Crystal & Space group & System & Method & Remark & ⁶⁷Zn Fermi contact parameter a [MHz] & ⁶⁷Zn dipolar hyperfine coupling T (A∥ = a_iso + 2T) [MHz] \\
\hline
wurtzite ZnO & P63mc & Re on Zn's site, charge +3, spin 1, about C3v symmetry, nucleus: Zn with 4 O at 1.90 to 2.23 Å, 3.11 Å from the atom with the most spin, mean of 3 alike & PBEsol on HSE06 geometries & the isotropic part lacks core polarization & 15.6 & 0.38 \\